Crystal & Space group & Functional & Remark & E$_{mix}$ (ref. ScSb$_3$Se$_4$Te$_2$ and ScSb$_3$Se$_4$S$_2$, both Pm) [meV atom⁻¹] \\
\hline
ScSb3Se4TeS & Pm & r²SCANh & doubtful: it includes the strain energy of another functional's geometry & 24.61 \\